Calculated properties

DFT (LDA) run on wurtzite AlN co-doped with Zn (8.33% of cation sites) and Ti (8.33% of cation sites), single-domain (0001) epitaxial film, -3% biaxial strain, alloy modeled by one Al₄₀Zn₄Ti₄N₄₈ SQS (remark: not checked against measurements) finished: stiffness tensor element c11 = 409 GPa, stiffness tensor element c12 = 187 GPa, stiffness tensor element c13 = 131 GPa, stiffness tensor element c33 = 408 GPa, stiffness tensor element c44 = 88 GPa